Simulation summary

compound; system; theory; remark; result
amorphous indium zinc oxide with an atomic In:Zn ratio of 1:5; O atom (bonded to 4 Zn at 1.92 to 1.99 Å), defect-free quenched configuration #5; r2SCAN with semicore states; "such values missed their lab check; a learned potential made the glass"; NQCC C_Q for ¹⁷O -1.40 MHz
amorphous mixed oxide of indium, gallium and zinc in the atomic proportions 5:1:6; "O atom (bonded to 1 Ga and 2 Zn; 3.53 Å from the defect) at interstitial H (charge -1; as a hydroxyl; nearest metals Zn at 2.3 Å, In at 2.5 Å, Ga at 2.8 Å, In at 3.0 Å and Zn at 3.2 Å)"; LAK on r2SCAN geometries; "such values missed their lab check; a learned potential made the glass; it may ionize in a larger cell; metals trap two of the electrons, and in HSE06 such forms are almost never as stable as charge +1; includes a lasting rearrangement of the glass"; NQCC C_Q for ¹⁷O -2.23 MHz
amorphous In-Ga-Zn oxide (In:Ga:Zn = 3:2:1); "O atom (bonded to 1 In, 1 Ga and 1 Zn; to 1 In, 1 Ga and 2 Zn without the defect; 2.78 Å from the defect) at an O vacancy holding one H (charge -1; as H on metal; the missing O was bonded to 1 In, 2 Ga and 1 Zn; nearest metals Ga at 1.8 Å, Ga at 2.2 Å, In at 2.5 Å, Ga at 3.0 Å and Zn at 3.2 Å)"; r2SCAN; "such values missed their lab check; a learned potential made the glass; it may ionize in a larger cell; metals trap two of the electrons, and in HSE06 such forms are almost never as stable as charge +1; includes a lasting rearrangement of the glass"; "NQCC C_Q for ¹⁷O 4.15 MHz; EFG tensor asymmetry 0.39"
amorphous mixed oxide of indium, gallium and zinc in the atomic proportions 1:2:1; "O atom (bonded to 1 In and 2 Ga; 2.88 Å from the defect) at an O vacancy holding one H (charge +1; as H on metal; the missing O was bonded to 1 In and 2 Ga; nearest metals Ga at 1.8 Å, In at 2.3 Å, Zn at 2.8 Å, Zn at 2.8 Å and Zn at 3.1 Å)"; r2SCAN; "such values missed their lab check; a learned potential made the glass"; "NQCC C_Q for ¹⁷O 6.03 MHz; EFG tensor asymmetry 0.41"
amorphous mixed oxide of indium, gallium and zinc in the atomic proportions 1:4:1; "O atom (bonded to 1 In, 2 Ga and 1 Zn; 2.51 Å from the defect) at an O vacancy holding one H (charge -1; as H on metal; the missing O was bonded to 1 In, 1 Ga and 1 Zn; nearest metals Zn at 2.2 Å, Ga at 2.2 Å, In at 2.5 Å, Ga at 2.8 Å and Zn at 3.1 Å)"; LAK on r2SCAN geometries; "such values missed their lab check; a learned potential made the glass; it may ionize in a larger cell; metals trap two of the electrons, and in HSE06 such forms are almost never as stable as charge +1"; NQCC C_Q for ¹⁷O -1.47 MHz
amorphous mixed oxide of indium, gallium and zinc in the atomic proportions 4:1:1; "O atom (bonded to 3 In; 3.16 Å from the defect) at an O vacancy holding one H (charge +1; as H on metal; the missing O was bonded to 4 In; nearest metals In at 2.1 Å, In at 2.2 Å, In at 2.3 Å, In at 2.8 Å and In at 3.8 Å)"; LAK on r2SCAN geometries; "such values missed their lab check; a learned potential made the glass"; NQCC C_Q for ¹⁷O 4.77 MHz
low-density amorphous InGaZnO₄ (4.75 g/cm³); "O atom (bonded to 1 In, 1 Ga and 1 Zn; to 2 In, 1 Ga and 1 Zn without the defect; 3.94 Å from the defect) at an O vacancy (charge +2; the missing O was bonded to 3 In and 1 Ga; nearest metals In at 2.0 Å, In at 2.2 Å, Ga at 2.4 Å, In at 2.8 Å and Zn at 3.6 Å)"; LAK on r2SCAN geometries; "such values missed their lab check; a learned potential made the glass; includes a lasting rearrangement of the glass"; NQCC C_Q for ¹⁷O 3.99 MHz
amorphous indium gallium oxide with an atomic In:Ga ratio of 1:5; "O atom (bonded to 1 In and 2 Ga; 2.63 Å from the defect) at interstitial H (charge -1; as H on metal; nearest metals Ga at 1.6 Å, In at 2.3 Å, Ga at 3.0 Å, In at 3.1 Å and Ga at 3.2 Å)"; LAK on r2SCAN geometries; "such values missed their lab check; a learned potential made the glass; usually not the lowest form at this charge"; NQCC C_Q for ¹⁷O 4.18 MHz